DFT results

According to r²SCAN with spin–orbit coupling + Boltzmann transport with a constant mean free path, Pd5TlAs (P4/mmm) (r2SCAN structure) (remark: the same calculation in r2SCAN missed its lab check; a component's sign depends on the scattering that is assumed) has an ordinary weak-field Hall coefficient at 295 K (negative if electron-like) (field along a) of -1.01 ×10⁻¹⁰ m³/C, an ordinary weak-field Hall coefficient at 295 K (negative if electron-like) (field along c) of 8.85 ×10⁻¹⁰ m³/C and an ordinary weak-field Hall coefficient at 295 K (negative if electron-like) (averaged over directions) of 2.27 ×10⁻¹⁰ m³/C. According to rev-vdW-DF2//r²SCAN+rVV10, HBr adsorbed on an α-cristobalite SiO2(101) slab carrying 4.9 Si-CH3 per nm² (molecular adsorption, coverage 0.61 nm⁻²) (remark: not checked against measurements) has an adsorption energy (negative if bound) of -0.28 eV. At the RPBE level, germanium at the Σ9 (114)[1-10] symmetric tilt grain boundary in bcc molybdenum (Γ = 1/0.84 atoms/nm²) (remark: only its sign in r2SCAN was checked against measurements) shows a Rice-Wang change in the work of separation per solute atom (negative if embrittling) (solute left where the cleavage finds it) of -1.17 eV. At the B2GP-PLYP-D3(BJ)//ωB97X-D3(BJ) level, the gas-phase dissociative electron attachment e⁻ + Ti(OMe)3(SMe) → Ti(OMe)3⁻ + SMe (remark: not checked against measurements) shows a thermochemical threshold energy at 0 K of 3.07 eV.